Calculated properties

Formula & Symmetry & Theory & Density of states N(E) averaged over approximately E$_F$ ± 0.4 eV [states/eV per atom] \\
\hline
PtSiTa & Pnma & HSE12 & 0.357 \\